## O-covered InP(110) at a coverage of 24.5 O atoms/nm², starting from the clean surface, cell area 1.47 nm²
r²SCAN+rVV10 results
remark: a rebuilt layer, which a real surface needn't reach; this method missed its lab check on level shifts
shift of the vacuum level from the unmodified surface (against the potential deep in the slab): 1.62 eV